First-principles data

Calculations on AgBaCr₂O₈ (P-1, #2) with r2SCAN yield a largest spin moment within a sphere of 0.45 μB.
With r2SCAN, we obtain for Au₂InMg₂Sr (P-3m1, #164) a states at Fermi level with spin-orbit coupling of 0.36 per eV per atom.
Calculations on CsF₆RbRu (P312, #149) with r2SCAN yield a calculated band gap of 0.70 eV.
With r2SCAN, we obtain for Ag₃Pt (R-3m, #166) a plasma frequency of 7.34 eV, a rms Fermi velocity of 10.2 ×10⁵ m/s, a resistivity times mean free path of 9.59 ×10⁻¹⁶ Ω m², a lowest plasma frequency of 6.12 eV, a highest plasma frequency of 7.87 eV and a resistivity times mean free path along best axis of 8.06 ×10⁻¹⁶ Ω m².